Computed values

## clean (110) surface of molybdenum, reaction Mo(cht)(CO)3 → Mo(cht)(CO)2* + CO* (Mo(cht)(CO)3 = tricarbonyl(cycloheptatriene)molybdenum) at a full inhibitor layer of aniline (bound by aniline → C6H6N* + ½ H2; 2.6 per nm²), 1.54 nm² surface unit cell, gas-phase pressure of 10 Pa
transition-state theory on optB88-vdW//r²SCAN+rVV10 results
remark: not checked against measurements; a higher saddle may lie on the way; from a constrained structure, not a true saddle; its electronic state is in doubt; with estimated vibrations
activation energy for reaction out of the adsorbed state from the Arrhenius equation at 250 °C: 1.94 eV
log10 of the surface reaction rate constant relative to the adsorbed state, k in s⁻¹, T = 250 °C: -9.0

## adsorbed CH$_3$N(CH$_2$)CH$_3$ on the Ni-terminated (100) surface of δ-Ni$_2$Si (axis convention b < a < c)
RPBE//rev-vdW-DF2 results
remark: the same calculation in rev-vdW-DF2 missed its lab check
formation energy E$_f$ with respect to gaseous CH$_4$, NH$_3$ and H$_2$: 3.37 eV

## lone Ru adatom on an octahedrally coordinated (1T) SnS$_2$ monolayer
r²SCAN+rVV10 results
remark: this method missed its lab check on metal adatoms; functionals disagree on its spin
adatom binding energy relative to the free atom (negative = bound): -4.768 eV

## zinc-blende GaAs in F$\bar{4}$3m, cubic, Ga-site Au
DD-RSH-CAM results
remark: spin-orbit coupling matters here, and is left out; may be too deep; less sure for a partly filled d or f shell
charge-state transition level (0/-) referenced to the VBM: 0.56 eV
charge-state transition level (0/-) under the CBM: 1.02 eV
charge-state transition level (-/2-) referenced to the VBM: 0.85 eV
charge-state transition level (-/2-) under the CBM: 0.72 eV
observed: GaAs (F-43m): defect level above the valence band 0.05 eV (for Au, acceptor, Hall effect), defect level above the valence band 0.397 eV (for Au, acceptor, substitutional, DLTS)